DFT results

Q: What does r2SCAN meta-GGA give for Sc1 Sn2 Zr2 (P4/mbm, No. 127)?
A: The interband contribution to ε_2 at 0.5 eV is 54, the interband contribution to ε_2 at 0.75 eV is 35, the interband contribution to ε_2 at 1 eV is 31, the interband contribution to ε_2 at 1.25 eV is 29, the interband contribution to ε_2 at 1.5 eV is 17 and the interband contribution to ε_2 at 2 eV is 17.

Q: What does r2SCAN meta-GGA give for Mn5 V4 W1 (P4/mmm, No. 123)?
A: The interband contribution to ε_2 at 3 eV is 23 and the interband contribution to ε_2 at 5 eV is 11.

Task: estimate the r2SCAN meta-GGA result for Au1 Cu3 Sr4 (Pmm2, No. 25).
Answer: interband contribution to ε_2 at 0.5 eV 21, interband contribution to ε_2 at 0.75 eV 39, interband contribution to ε_2 at 1 eV 28, interband contribution to ε_2 at 1.25 eV 16, interband contribution to ε_2 at 1.5 eV 13 and interband contribution to ε_2 at 2 eV 11

Task: estimate the r2SCAN meta-GGA result for Mn2AlB2 (P4/mbm).
Answer: interband contribution to ε_2 at 0.5 eV 29, interband contribution to ε_2 at 0.75 eV 36, interband contribution to ε_2 at 1 eV 27, interband contribution to ε_2 at 1.25 eV 22, interband contribution to ε_2 at 1.5 eV 23 and interband contribution to ε_2 at 2 eV 23

Task: estimate the r2SCAN meta-GGA result for Ga1 Mo1 Ru2 (Fm-3m, No. 225).
Answer: interband contribution to ε_2 at 3 eV 42 and interband contribution to ε_2 at 5 eV 11

Task: estimate the r2SCAN meta-GGA result for Mo3 Sc2 Si4 (P21/c, No. 14).
Answer: interband contribution to ε_2 at 3 eV 15 and interband contribution to ε_2 at 5 eV 9.6

Q: What does r2SCAN meta-GGA give for Zr2TaNbGe2 (Immm)?
A: The interband contribution to ε_2 at 0.5 eV is 36, the interband contribution to ε_2 at 0.75 eV is 32, the interband contribution to ε_2 at 1 eV is 33, the interband contribution to ε_2 at 1.25 eV is 30, the interband contribution to ε_2 at 1.5 eV is 26 and the interband contribution to ε_2 at 2 eV is 23.

Q: What does r2SCAN meta-GGA give for Cu2 Se3 Y1 (C2/m, No. 12)?
A: The interband contribution to ε_2 at 0.5 eV is 22, the interband contribution to ε_2 at 0.75 eV is 7.9, the interband contribution to ε_2 at 1 eV is 3.1, the interband contribution to ε_2 at 1.25 eV is 2.7, the interband contribution to ε_2 at 1.5 eV is 2.3 and the interband contribution to ε_2 at 2 eV is 1.3.

Task: estimate the r2SCAN meta-GGA result for Pd6PtGe (Cmmm).
Answer: interband contribution to ε_2 at 0.5 eV 133, interband contribution to ε_2 at 0.75 eV 77, interband contribution to ε_2 at 1 eV 51, interband contribution to ε_2 at 1.25 eV 35, interband contribution to ε_2 at 1.5 eV 26 and interband contribution to ε_2 at 2 eV 20

Task: estimate the r2SCAN meta-GGA result for Au1 Ge2 Pd1 (P-3m1, No. 164).
Answer: interband contribution to ε_2 at 0.5 eV 49, interband contribution to ε_2 at 0.75 eV 44, interband contribution to ε_2 at 1 eV 41, interband contribution to ε_2 at 1.25 eV 44, interband contribution to ε_2 at 1.5 eV 30 and interband contribution to ε_2 at 2 eV 20

Task: estimate the r2SCAN meta-GGA result for Au1 In2 Rh1 (P4/mmm, No. 123).
Answer: interband contribution to ε_2 at 0.5 eV 62, interband contribution to ε_2 at 0.75 eV 43, interband contribution to ε_2 at 1 eV 26, interband contribution to ε_2 at 1.25 eV 16, interband contribution to ε_2 at 1.5 eV 15 and interband contribution to ε_2 at 2 eV 17

Task: estimate the r2SCAN meta-GGA result for B1 Pd2 Pt4 Y2 (I4/mmm, No. 139).
Answer: interband contribution to ε_2 at 0.5 eV 55, interband contribution to ε_2 at 0.75 eV 35, interband contribution to ε_2 at 1 eV 27, interband contribution to ε_2 at 1.25 eV 24, interband contribution to ε_2 at 1.5 eV 22 and interband contribution to ε_2 at 2 eV 24

Task: estimate the r2SCAN meta-GGA result for B2 P1 Rh5 Sc2 (P4/mbm, No. 127).
Answer: interband contribution to ε_2 at 0.5 eV 34, interband contribution to ε_2 at 0.75 eV 33, interband contribution to ε_2 at 1 eV 23, interband contribution to ε_2 at 1.25 eV 22, interband contribution to ε_2 at 1.5 eV 22 and interband contribution to ε_2 at 2 eV 20

Q: What does r2SCAN meta-GGA give for Fe1 Ru1 V1 Zn1 (F-43m, No. 216)?
A: The interband contribution to ε_2 at 3 eV is 20 and the interband contribution to ε_2 at 5 eV is 8.7.

Task: estimate the r2SCAN meta-GGA result for Bi1 O6 Pd3 (Cmmm, No. 65).
Answer: interband contribution to ε_2 at 3 eV 10 and interband contribution to ε_2 at 5 eV 6.4

Task: estimate the r²SCAN+rVV10 result for La6 P1 S3 Se2 (C2/m, No. 12).
Answer: interband contribution to ε_2 at 0.5 eV 33, interband contribution to ε_2 at 0.75 eV 8.4, interband contribution to ε_2 at 1 eV 4.0, interband contribution to ε_2 at 1.25 eV 2.3, interband contribution to ε_2 at 1.5 eV 1.6 and interband contribution to ε_2 at 2 eV 1.6